Computed values

Formula & Space group & System & Theory & Remark & Result & expt. \\
\hline
Cu2WS2Se2 & Fmm2 & - & PBE & - & hole eff. mass (directional harmonic avg.) 0.697 m_0 & - \\
β-aluminum titanate & Cmcm & - & PBEsol & - & hole eff. mass (directional harmonic avg.) 1.028 m_0; Hill shear modulus 99.16 GPa; polycrystalline Young's modulus (Hill) 254.2 GPa; Poisson's ratio (Voigt–Reuss–Hill average) 0.282; polycrystalline longitudinal elastic wave velocity v_l 9.372 km/s; shear sound speed (polycrystalline) 5.168 km/s & Young's modulus 17 GPa (ceramic), Poisson's ratio 0.3 (300 to 1260 K, mean over range, likely microcracked ceramic) \\
HfZrGeSiO8 & I-4 & - & PBE & doubtful & hole eff. mass (directional harmonic avg.) 1.528 m_0 & - \\
MoWS4 & Cm & - & GLLB-SC & - & hole eff. mass (directional harmonic avg.) 0.682 m_0 & - \\
Na5LiC6 & Imm2 & - & r²SCAN & doubtful & hole eff. mass (directional harmonic avg.) 2.362 m_0 & - \\
AlIn5P3As3 & Cm & - & PW91 & doubtful: the gap is so narrow that the bands may be inverted & hole eff. mass (directional harmonic avg.) 0.063 m_0 & - \\
In3Al2P5 & R3m & - & PBE & - & hole eff. mass (directional harmonic avg.) 0.253 m_0 & - \\
Zn5S4Te & I-4m2 & - & optB86b-vdW & - & hole eff. mass (directional harmonic avg.) 0.464 m_0 & - \\
In2PBr & Pmn21 & - & PBE+rVV10L & doubtful: the gap is so narrow that the bands may be inverted & hole eff. mass (directional harmonic avg.) 0.562 m_0 & - \\
Ba2CaPbZr4O12 & I4/mmm & - & WC & doubtful & hole eff. mass (directional harmonic avg.) 1.305 m_0 & - \\
MgZn5O6 & P31m & - & PBEsol & - & hole eff. mass (directional harmonic avg.) 0.588 m_0; Hill shear modulus 40.35 GPa; polycrystalline Young's modulus (Hill) 110.6 GPa; c11 198.7 GPa; c12 120.4 GPa & - \\
InGaAlN3 & P21 & - & PBEsol & - & hole eff. mass (directional harmonic avg.) 0.453 m_0 & - \\
MgCd2ZnTe4 & I-4 & - & LDA & - & hole eff. mass (directional harmonic avg.) 0.215 m_0; Hill shear modulus 16.67 GPa; polycrystalline Young's modulus (Hill) 44.70 GPa; c11 60.24 GPa; c12 39.94 GPa; c13 39.86 GPa & - \\
ZnCdTi2O6 & R3 & - & PBEsol & doubtful & hole eff. mass (directional harmonic avg.) 1.769 m_0 & - \\
In3Al2GaSe6 & - & two-dimensional crystal & PBE & - & hole eff. mass (directional harmonic avg.) 2.716 m_0 & - \\
Cs5Ca2As3 & I4/mmm & - & AM05 & doubtful: the gap is so narrow that the bands may be inverted & hole eff. mass (directional harmonic avg.) 0.584 m_0 & - \\
rucklidgeite (PbBi2Te4) & - & two-dimensional crystal, 1-layer slab & r2SCAN+rVV10 & - & hole eff. mass (directional harmonic avg.) 0.262 m_0 & - \\
LaYAl2O6 & R32 & - & PBEsol & doubtful & hole eff. mass (directional harmonic avg.) 0.993 m_0 & - \\
Ge2Se3S & C2 & - & PBE & - & hole eff. mass (directional harmonic avg.) 0.447 m_0 & - \\
TiSiN2O & Cm & - & LDA & - & hole eff. mass (directional harmonic avg.) 1.341 m_0 & - \\
Hf2TiSnS8 & - & two-dimensional crystal & PBE & - & hole eff. mass (directional harmonic avg.) 0.350 m_0 & - \\
Al4PAs2Sb & P-42m & - & PBEsol & - & hole eff. mass (directional harmonic avg.) 0.218 m_0 & - \\
cesium hexachlorostannate & I4/mmm & - & PBEsol & doubtful & hole eff. mass (directional harmonic avg.) 1.709 m_0 & - \\
Y3Sc2InN6 & Cm & - & PBE & - & hole eff. mass (directional harmonic avg.) 0.583 m_0; Sc5InN6–Y5InN6 mixing energy (C2/m endmembers as reference) 38.85 meV atom⁻¹ & - \\
BaSrTiSnO6 & Pmmm & - & PBE & - & hole eff. mass (directional harmonic avg.) 1.123 m_0; frequency of the highest optical mode at Γ in the computed cell 706.3 cm-1 & - \\
zinc metasilicate & C2/m & - & PBE+rVV10L & doubtful & hole eff. mass (directional harmonic avg.) 1.529 m_0 & - \\
ZrTi2Si3O12 & P1 & - & r²SCAN & doubtful & hole eff. mass (directional harmonic avg.) 3.175 m_0 & - \\
Al2InP2As & Cm & - & PBE & - & hole eff. mass (directional harmonic avg.) 0.248 m_0; In3P2As–Al3P2As mixing energy (Cm endmembers as reference) 14.65 meV atom⁻¹ & - \\
Ga2TeSe & P63mc & two-dimensional crystal, 2-layer & PBE+D3(BJ) & - & hole eff. mass (directional harmonic avg.) 0.214 m_0 & - \\
AlB5O & C2/m & - & r²SCAN & - & hole eff. mass (directional harmonic avg.) 0.356 m_0; B6O–Al6O mixing energy (R-3m endmembers as reference) 150.3 meV atom⁻¹ & - \\
PbCdSe2 & Pmn21 & - & r²SCAN & - & hole eff. mass (directional harmonic avg.) 0.359 m_0 & - \\
ScGe2SbS5 & P3m1 & - & LDA & - & hole eff. mass (directional harmonic avg.) 0.495 m_0 & - \\